Calculations on rhombohedral Pb2CGe(11-20) surface (#160) (slab thickness = 6.1 Å) with PBEsol yield a γ_surf of -0.15 J/m2.
With HSE06, we obtain for cubic CoPSe (#198) a calculated max. energy gap near E_F of 1.701 eV and a calculated energy separation between the highest filled and lowest empty states of 1.701 eV.
With HISS, we obtain for tetragonal Ru2Ca2BC (#99) an electronic density of states near the Fermi level (within about 0.4 eV) of 0.309 states/eV per atom and a formation energy referenced to the P4/nmm phases of CaRuB and CaRuC of -23.44 meV per atom.
With PBEsol, we obtain for tetragonal AgSO4 (#82) an electronic density of states near the Fermi level (within about 0.4 eV) of 0.405 states/eV per atom.
Calculations on hexagonal NiRbBr3(10-10) surface (#194) (slab thickness = 18.8 Å) with HISS (remark: not the ground state; doubtful: it includes the strain energy of another functional's geometry) yield a γ_surf of 0.09 J/m2.
Calculations on v_Ni^{×} in cubic Al12Ni (#204) (Ni-rich case, periodic cell with 52 atoms) with PBEsol yield a formation enthalpy of 1.96 eV.
Calculations on orthorhombic CaO2(010) surface (#33) (slab thickness = 5.4 Å) with HSE06 yield an ionization potential (IP) of 4.01 eV.
With LDA, we obtain for v_S^{×} (site 1 of 2) in trigonal Hf3S5Te (#157) (27-atom cell, μ_i = μ_i(pure element)) (remark: doubtful: it includes the strain energy of another functional's geometry) a formation enthalpy of 3.73 eV.
Calculations on hexagonal AgAu(11-20) surface (#187) (slab thickness = 8.6 Å) with r2SCAN yield a γ_surf of 1.06 J/m2.
Calculations on tetragonal ZnPd2Mg (#123) with SG4 yield an electronic density of states near the Fermi level (within about 0.4 eV) of 0.229 states/eV per atom.
With HSE06, we obtain for the (010) surface of K2BC3N3 (Fdd2) (13.3 Å film) an ionization potential (IP) of 4.14 eV.
With HSE12, we obtain for orthorhombic In5PAs2Sb2 (#44) a calculated max. energy gap near E_F of 0.625 eV and a calculated energy separation between the highest filled and lowest empty states of 0.625 eV.
Calculations on Zr substituting for Ca in CaAg2 (Imma) (1 in 8) with mBEEF (remark: doubtful: it includes the strain energy of another functional's geometry) yield a substitution energy E_sub of 1.84 eV.
Calculations on rhombohedral Ni4Pt3 (#160) with PET-OMat-S (machine-learned potential) yield a V/N of 13.2 A^3/atom.
Calculations on Ga_Cu in trigonal Al3Cu2 (#164) (substitution level 1/12) with r2SCAN yield an electronic density of states near the Fermi level (within about 0.4 eV) of 0.264 states/eV per atom.
With LDA, we obtain for Ge_Al (site 1 of 2) in triclinic Al3GaIn2Sb6 (#1) (substitution level 1/9) a calculated energy separation between the highest filled and lowest empty states of 0.000 eV.